1. CH3CC on aluminum-terminated D0₂₃-structured ZrAl3(110): rev-vdW-DF2 minimum bond length from adsorbed-species carbon to surface aluminum 1.97 Å, minimum bond length from adsorbed-species carbon to surface zirconium 2.31 Å, longest C–C bond in the adsorbed species 1.50 Å, C–H bond length in the adsorbate 1.10 Å
2. CH2NH on Al-terminated Ni2Al3(10-11): rev-vdW-DF2 minimum bond length from adsorbed-species carbon to surface aluminum 2.08 Å, minimum bond length from adsorbed-species nitrogen to surface aluminum 1.97 Å, C–H bond length in the adsorbate 1.10 Å, C–N bond length in the adsorbate 1.51 Å, N–H bond length in the adsorbate 1.03 Å
3. CH3C(CH)NH2 adsorbed on Al/Cu-terminated θ-CuAl2(101): rev-vdW-DF2 minimum bond length from adsorbed-species carbon to surface aluminum 1.99 Å, minimum bond length from adsorbed-species carbon to surface copper 2.25 Å, minimum bond length from adsorbed-species nitrogen to surface aluminum 2.17 Å, longest C–C bond in the adsorbed species 1.50 Å, C–N bond length in the adsorbate 1.45 Å
4. CH3C adsorbed on the Al/Cu-terminated (001) surface of η2-CuAl, indexed with b < c < a: rev-vdW-DF2 minimum bond length from adsorbed-species carbon to surface aluminum 1.95 Å, minimum bond length from adsorbed-species carbon to surface copper 2.20 Å, C–C bond distance in the adsorbate 1.53 Å, C–H bond length in the adsorbate 1.10 Å